DFT results

[DFT-r2SCAN] ThIrSi (P6_3/mmc): formation enthalpy = -1.1 eV atom⁻¹
[DFT-r2SCAN] IrPb2 (Fm-3m): net spin moment = 0.0 μB per atom